When orthorhombic potassium scandium oxide K₅ScO₄ [Pmmn, No. 59] is calculated with r²SCAN, the n-type DOS effective mass is 0.55 m_e, the effective density of states in the conduction band at 300 K is 1e+19 per cm³, the ΔE to next CB is 1.45 eV, the hole effective mass is 7.3 m_e, the hole density-of-states effective mass is 8.1 m_e and the hole effective density of states (Nv) at 300 K is 5.8e+20 per cm³.